Simulation summary

RPBE on rescaled r2SCAN geometries gives an isolated 3.08 nm thick (001) slab of platinum silicide Pt<sub>2</sub>Si (space group I4/mmm, tetragonal) (atomic layers: 21, termination: Si on both faces) (remark: not checked against measurements) a formation energy per atom relative to the bulk compound at 0 K (chemical potential of excess atoms taken from silicon in the diamond structure) of 0.051 eV per atom and an E<sub>excess</sub>/A<sub>nominal</sub> at 0 K (surplus atoms vs. diamond Si) of 0.79 J m-2. PBEsol on HSE06 geometries predicts that Sb<sub>Sn</sub>–V<sub>Sn</sub> in rutile SnO<sub>2</sub> (charge -2, spin 1/2, about C1 symmetry, nucleus: Sb with 6 O at 1.88 to 2.07 Å, part of the defect, 5.11 Å from the atom with the most spin) (remark: not fully relaxed; the isotropic part lacks core polarization; in a test radical the isotropic part was over 25% off the all-electron value) has a ¹²¹Sb Fermi contact hyperfine constant of -2.14 MHz and a b(¹²¹Sb) (hyperfine convention A∥ = a + 2b) of 0.13 MHz. DFT-r2SCAN gives an extra Al atom in PSG with P:Si = 1:8 (0 charge state, average over supercells) (remark: the glass is a bond-switching model) a deformation energy of the glass at the diffusion transition state of 3.59 eV. r2SCAN+rVV10 predicts that diamond(100)-(2×1), with one H on each dimer atom, after replacing 4.0 H per nm² by Cl (1.01 nm² slab cell) (remark: this method missed its lab check on level shifts) has a HOMO level of the slab's upper half relative to vacuum of -5.82 eV and a LUMO level of the upper half of the slab relative to vacuum of -1.02 eV. r2SCAN+rVV10 gives a single SnSe<sub>2</sub> sheet on a polar monolayer In<sub>2</sub>Te<sub>3</sub> substrate of the α-In<sub>2</sub>Se<sub>3</sub> structure type (30°-twisted 2×2-on-√3×√3 heterostructure, misfit strain in the polar layer, its tetrahedral side in contact, its dipole directed toward SnSe<sub>2</sub>) (remark: not checked against measurements; rough, as the gap is nearly or fully closed) a layer-layer binding energy of 11.97 meV/Å², a van der Waals gap (distance between facing atomic planes) of 3.590 Å, a ΔV (vacuum above minus vacuum below) of 0.630 V and a number of electrons transferred per unit area from the polar layer to SnSe<sub>2</sub> of 8.29 ×10¹² cm⁻². DFT-r2SCAN gives (111) cleavage through a layer of substitutional Fe on Co sites in cobalt silicide CoSi<sub>2</sub> (space group Fm-3m, cubic) (fluorite-type structure, 2.05 Fe per nm² (1 per 4 primitive surface cells), charge-neutral cell, cleaved between atomic planes 1.53 Å apart, Si-terminated on both sides) a maximum local magnetic moment at large rigid separation of 1.49 μB. optB86b-vdW on r2SCAN geometries gives vanadium on the W site in tungsten nitride W<sub>2</sub>N (space group I4<sub>1</sub>/amd, tetragonal) (remark: not checked against measurements; the host's order may not be its lowest) a heat of solution of vanadium (references: bulk V and bulk W) of -1.46 eV. rev-vdW-DF2 gives the band of the rock of CH3 bonded to N (mixed with the antisymmetric N-C stretch of CH3 bonded to N; the 3rd highest in wavenumber of 3 such; one mode per cell) at the reacting site after the step Ge-H* + SiMe3(NMe2) → Ge-NMe2* + SiHMe3 on H-passivated Ge(100)-2×1 surface made up of H–Ge–Ge–H dimers (1.3 nm² per periodic cell) (remark: not checked against measurements; the product may have lower forms) an IR intensity per cell with the field normal to the surface of 0.4 km/mol. RPBE//r2SCAN+rVV10 gives the reaction H2O(g) → O(surface) + H2(g) on initially bare Pd(111), after adsorbing 1.3 O per nm² (0.79 nm² cell) (remark: r2SCAN+rVV10 missed its lab check; its electronic state is in doubt; r2SCAN+rVV10's magnetism here may be an artefact) a mean ΔE<sub>rxn</sub> from zero up to this coverage of 1.52 eV. TASK on r2SCAN geometries gives heavily lead-doped 3C-SiC (F-43m, doping concentration 1.5×10²¹ cm⁻³, 3.12% Si-site substitution) (non-SOC calculation, ordered array of neutral impurities, host at its undoped r2SCAN lattice constants) (remark: not checked against measurements) a number of free carriers per dopant atom in the host bands of 0.00. r2SCAN+rVV10 predicts that a surface O atom (bonded to H and 3 Zr; donating an H bond to Cl; 0.7 Å below the adsorbate-free surface's top heavy atom) beside intact adsorbed TaCl5 on monoclinic ZrO<sub>2</sub>(-111) hydroxylated to 4.5 bridged OH groups/nm² (coverage 0.75 × 10¹⁴ cm⁻²) (remark: a bond of the surface opens) has a bond distance R(O–H) of 0.97 Å, a minimum bond distance r<sub>min</sub>(O–Zr) of 2.24 Å, a longest O–Zr bond length of 2.42 Å and a H···Cl hydrogen-bond length (as donor) of 2.48 Å. rev-vdW-DF2 gives the elementary step HCN* → CH* + N* on the N-precovered (2.0 per nm²) Si-terminated NbSi<sub>2</sub>(10-12) surface (slab cell with a surface area of 1.53 nm²) (remark: the surface itself rearranges; the search may have missed a lower arrangement of the layer) a C-N bond length in the transition state (breaking bond) of 1.97 Å, a ν‡ (magnitude of the imaginary frequency, fixed slab) of 460 1/cm, a net charge on the adsorbate at the saddle point (Bader partitioning) of -2.82 e and a ΔZPE‡ (forward) of -0.06 eV. harmonic transition-state theory on RPBE//rev-vdW-DF2 gives the reaction Ta((CH3)3CN)(N(CH3)2)3* → Ta(N(CH3)2)3* + (CH3)3CN* on N-terminated ε-TaN(10-11) (remark: a much lower path may exist) a log10(k<sub>1</sub>/s⁻¹), forward step, T = 200 °C of -1.7, a log10(k<sub>1</sub>/s⁻¹), forward step, T = 300 °C of 0.8, a log10(k<sub>1</sub>/s⁻¹), forward step, T = 400 °C of 2.7, a log10 of the backward rate constant in site⁻¹ s⁻¹ at 300 °C and unit coverages of -12.4 and a common logarithm of the reaction probability per molecule striking the surface from the gas at 300 °C of -13.7. DFT-HSE06 gives Si<sub>Hf</sub>–Y<sub>Hf</sub> in hafnon (HfSiO<sub>4</sub>) (charge 0, spin 1/2, about Cs symmetry, nucleus: O with 1 Si at 1.61 Å and 2 Hf at 2.12 to 2.27 Å, 2.7 Å from the atom with the most spin, mean of 2 alike) (remark: a lower, rearranged state exists) a principal component of A(¹⁷O) with the smallest absolute value of 3.65 MHz, a ¹⁷O HFC principal value A<sub>ii</sub> (second largest in magnitude) of 3.86 MHz, a largest-magnitude principal value of the ¹⁷O hyperfine tensor of -11.7 MHz and an A<sub>iso</sub>^core(¹⁷O) of 4.04 MHz. r2SCAN-D4/SMD//B3LYP-D4 gives the reaction of H<sub>3</sub>PO<sub>4</sub> with Si(SiH<sub>3</sub>)<sub>3</sub>(NHSiH<sub>3</sub>) in aqueous solution to form SiH<sub>3</sub>(NH<sub>2</sub>) and Si(SiH<sub>3</sub>)<sub>3</sub>(OP(O)(OH)<sub>2</sub>) (pure water as a continuum only, non-dissociated solutes at 1 mol/L) (remark: checked against only a few measurements) a G(products) − G(reactants) at 25 °C of -25.3 kJ mol⁻¹. RPBE//rev-vdW-DF2 predicts that the decomposition of adsorbed TiF<sub>4</sub> to adsorbed TiF<sub>3</sub> and adsorbed F on aluminum-terminated Al<sub>3</sub>Ti(110) with 17.1 preadsorbed aluminum atoms per square nanometer (slab cell with a surface area of 1.4 nm²) (remark: a structure isn't fully relaxed; DFT didn't follow the whole path) has a forward barrier E<sub>a</sub>,fwd, referenced to the adsorbed reactant of 0.17 eV and an energy of the activated complex relative to the reactant in the gas phase of 0.24 eV.